Simulation summary

With hybrid DFT (HSE06), we obtain for the (110) surface of Tl4InBr5 [I4/m] (22.0 Å film) a surface energy of 0.08 J/m².
Calculations on a (010)-oriented HfCoSi surface [Pnma, No. 62] (9.5 Å film) with hybrid DFT (HSE06) (remark: doubtful: it includes the strain energy of another functional's geometry) yield a surface energy of 2.71 J/m².
With hybrid DFT (HSE06), we obtain for a (001)-oriented BaCrO4 surface [Cmcm, No. 63] (4.0 Å film) a surface energy of 0.26 J/m².
Calculations on a (100)-oriented ScInCrF6 surface [C2, No. 5] (8.7 Å film) with SevenNet-l3i5 (machine-learned potential) yield a surface energy of 0.31 J/m².
Calculations on a (11-20)-oriented BaPtZnIn surface [R3m, No. 160] (6.7 Å film) with HISS+SOC (remark: doubtful: it includes the strain energy of another functional's geometry) yield a surface energy of 0.73 J/m².
With vdW-DF-cx, we obtain for a (10-11)-oriented Sn4Bi2P surface [R-3m, No. 166] (3.7 Å film) a surface energy of 0.63 J/m².
Calculations on a (11-20)-oriented ZrAuIn surface [P6_3/mmc, No. 194] (4.8 Å film) with SevenNet-0 (machine-learned potential) yield a surface energy of 0.85 J/m².
With PET-OMat-S (machine-learned potential), we obtain for a (110)-oriented BeH2 surface [I-42d, No. 122] (11.1 Å film) a surface energy of 0.92 J/m².
With r2SCAN+SOC, we obtain for a (100)-oriented Y5PdTe4 surface [I4/m, No. 87] (9.5 Å film) a surface energy of 0.87 J/m².
With DFT (PBEsol), we obtain for the (11-20) surface of Sr6Rh2Ag [P-31m] (11.0 Å film) a surface energy of 0.63 J/m².
Calculations on a (100)-oriented CaCuAl surface [I4/mmm, No. 139] (6.5 Å film) with optB86b-vdW (remark: doubtful: it includes the strain energy of another functional's geometry) yield a surface energy of 1.03 J/m².
With rev-vdW-DF2, we obtain for a (100)-oriented Cs2TcBr4I2 surface [I4/mmm, No. 139] (7.8 Å film) (remark: doubtful: it includes the strain energy of another functional's geometry) a surface energy of 0.21 J/m².
With HISS, we obtain for the (110) surface of Ta5Pd [P4/mmm] (4.6 Å film) (remark: doubtful: it includes the strain energy of another functional's geometry) a surface energy of 2.71 J/m².
With DFT (PBEsol), we obtain for a (10-10)-oriented YPo surface [Fm-3m, No. 225] (7.6 Å film) a surface energy of 0.73 J/m².
Calculations on a (010)-oriented MgCdS2 surface [Pmc2_1, No. 26] (7.0 Å film) with hybrid DFT (HSE06) yield a surface energy of 0.39 J/m².
Calculations on a (110)-oriented Zr3Te surface [P4/mmm, No. 123] (10.5 Å film) with DFT (r2SCAN) yield a surface energy of 1.32 J/m².
Calculations on a (110)-oriented Ir5Pt surface [P4/mmm, No. 123] (5.8 Å film) with DFT (r2SCAN) yield a surface energy of 2.92 J/m².
Calculations on a (100)-oriented Ag2SnS2Te surface [Cmc2_1, No. 36] (12.3 Å film) with DFT (PBEsol) yield a surface energy of 0.18 J/m².
Calculations on a (11-20)-oriented Ru3PtAl4 surface [R-3m, No. 166] (8.4 Å film) with DFT (PBEsol) yield a surface energy of 2.49 J/m².
With r2SCAN+D3(BJ), we obtain for the (001) surface of CV2 [Pbcn] (7.5 Å film) a surface energy of 3.91 J/m².
Calculations on the (101) surface of Ag2HgBr4 [I-42m] (16.1 Å film) with DFT (PBEsol) yield a surface energy of 0.09 J/m².
With DFT (r2SCAN), we obtain for the (001) surface of BiInSe3 [Pnma] (13.5 Å film) a surface energy of 0.10 J/m².
With vdW-DF-cx, we obtain for a (100)-oriented Rb2MgCl2Br2 surface [I4/mmm, No. 139] (5.0 Å film) (remark: doubtful: it includes the strain energy of another functional's geometry) a surface energy of 0.32 J/m².
Calculations on a (010)-oriented Mg2Pt3Al surface [Cmmm, No. 65] (6.2 Å film) with hybrid DFT (HSE06) (remark: doubtful: it includes the strain energy of another functional's geometry) yield a surface energy of 1.67 J/m².
With DFT (PBEsol), we obtain for the (010) surface of Na4TlI5 [Immm] (13.2 Å film) a surface energy of 0.09 J/m².
Calculations on a (001)-oriented BaCrS2 surface [P4/nmm, No. 129] (9.0 Å film) with SevenNet-0 (machine-learned potential) yield a surface energy of 0.22 J/m².
Calculations on a (001)-oriented Ca4FeO5 surface [I4/m, No. 87] (9.4 Å film) with DFT (r2SCAN) yield a surface energy of 0.74 J/m².
With DFT (r2SCAN), we obtain for a (001)-oriented HfCo4Ge6 surface [I-42m, No. 121] (4.3 Å film) a surface energy of 1.58 J/m².
Calculations on a (100)-oriented Cd2HgS3 surface [Cmc2_1, No. 36] (6.2 Å film) with Stillinger-Weber (force field) yield a surface energy of 0.92 J/m².
With HISS, we obtain for the (110) surface of V3Cr2Ru [P4/mmm] (8.2 Å film) (remark: doubtful: it includes the strain energy of another functional's geometry) a surface energy of 3.60 J/m².
Calculations on a (010)-oriented Ba2PtAs2 surface [C2/m, No. 12] (6.4 Å film) with hybrid DFT (HSE06) (remark: doubtful: it includes the strain energy of another functional's geometry) yield a surface energy of 0.71 J/m².
Calculations on the (100) surface of MoCo3 [Pmmn] (8.0 Å film) with r2SCAN+rVV10 (remark: doubtful: it includes the strain energy of another functional's geometry) yield a surface energy of 2.97 J/m².